NaBr11 in P-1 | r2SCAN+rVV10 | number of 4p electrons per bromine atom in filled states: 5.1 | Br 4p-band center vs. VBM (occupied states): -2.08 eV